Task: estimate the PBE result for GeSiO4 (space group I-4).
Answer: formation energy from the elements -2.1 eV per atom

Measurements on Bi2Te3 (R-3m) find a formation enthalpy of -77.4 kJ/mol, or -0.16 eV/atom (298 K).
Q: What does r²SCAN give for rhombohedral bismuth(III) telluride?
A: The formation energy from the elements is 0.0 eV per atom.

Task: estimate the PBEsol+D3(BJ) result for Al4TeSeS2 (space group P3m1) (P3m1 ordering, 0% unlike pairs) (remark: doubtful: it includes the strain energy of another functional's geometry).
Answer: formation energy from the elements -0.6 eV per atom

When SiC (β, cubic, F-43m) is measured, the formation enthalpy is -65.3 kJ/mol (298 K).
Q: What does SCAN give for 21R-silicon carbide (space group R3m) (remark: doubtful: it includes the strain energy of another functional's geometry)?
A: The formation energy from the elements is -0.3 eV per atom.

Q: What does PBEsol give for AuHgPbP2 (space group Cm)?
A: The formation energy from the elements is 0.0 eV per atom.

Task: estimate the PBEsol result for LuScAuGa (space group F-43m).
Answer: formation energy from the elements -0.7 eV per atom

Task: estimate the r²SCAN result for PtTi3GeSi3 (space group Pm) (remark: doubtful: it includes the strain energy of another functional's geometry).
Answer: formation energy from the elements -0.5 eV per atom

Task: estimate the PBE result for TaNbO5 (space group P1) (P1 ordering, 33% unlike pairs) (remark: doubtful: it includes the strain energy of another functional's geometry).
Answer: formation energy from the elements -2.7 eV per atom

Task: estimate the PBEsol result for Si3Ge13 (space group P3m1) (remark: doubtful: it includes the strain energy of another functional's geometry).
Answer: formation energy from the elements 0.0 eV per atom

Q: What does PBEsol give for Mn2PCl (space group Cm)?
A: The formation energy from the elements is -0.1 eV per atom.

Q: What does LDA give for GeSi2C2 (space group R3m)?
A: The formation energy from the elements is 0.6 eV per atom.

Q: What does MACE-MPA-0 (machine-learned potential) give for Tl2ClBr (space group P4/mmm)?
A: The formation energy from the elements is -1.0 eV per atom.

Task: estimate the PBE result for Li3Ga (space group Fm-3m).
Answer: formation energy from the elements -0.2 eV per atom

Q: What does revTPSS give for BaMgTi2O6 (space group Pmm2) (remark: doubtful: it includes the strain energy of another functional's geometry)?
A: The formation energy from the elements is -2.9 eV per atom.

Q: What does BLYP give for TaW3N4 (space group Amm2)?
A: The formation energy from the elements is -0.5 eV per atom.

Q: What does LAK give for Hf3CN2 (space group Immm) (remark: doubtful: it includes the strain energy of another functional's geometry)?
A: The formation energy from the elements is -1.6 eV per atom.

Task: estimate the rVV10 result for TiSnS4 (space group P2/m) (remark: doubtful: it includes the strain energy of another functional's geometry).
Answer: formation energy from the elements -0.9 eV per atom

Q: What does r²SCAN give for CdCrTe2 (space group R3m) (remark: doubtful: it includes the strain energy of another functional's geometry)?
A: The formation energy from the elements is -0.3 eV per atom.

Q: What does rSCAN give for Sr2RuO2S2 (space group Imm2) (remark: doubtful: it includes the strain energy of another functional's geometry)?
A: The formation energy from the elements is -1.7 eV per atom.

Task: estimate the r²SCAN result for ScGaO3 (space group Pnma).
Answer: formation energy from the elements -3.0 eV per atom

Task: estimate the r²SCAN result for HfSiC2 (space group R3m) (remark: doubtful).
Answer: formation energy from the elements -0.2 eV per atom

Q: What does LDA give for Bi2TiAlO6 (space group R3) (remark: doubtful: it includes the strain energy of another functional's geometry)?
A: The formation energy from the elements is -2.3 eV per atom.

Q: What does PBEsol give for HfSn2GeO8 (space group Pm)?
A: The formation energy from the elements is -2.1 eV per atom.

Task: estimate the PET-OMAD-S (machine-learned potential) result for In4GaBP6 (space group Cm).
Answer: formation energy from the elements -0.1 eV per atom